Calculated properties

- InGaZnO4 (amorphous, low density, 4.75 g/cm³), O atom (bonded to 2 In and 1 Ga; 2.73 Å from the defect) at an O vacancy holding two H (charge 0; as two H on metals; the missing O was bonded to 1 In, 1 Ga and 1 Zn; nearest metals Ga at 2.0 Å, Zn at 2.2 Å, In at 2.2 Å, Ga at 3.0 Å and Zn at 3.7 Å): HSE06 on r2SCAN geometries (remark: such values missed their lab check; a learned potential made the glass; the sign means little, as η is near 1) quadrupole coupling C_Q of ¹⁷O -5.58 MHz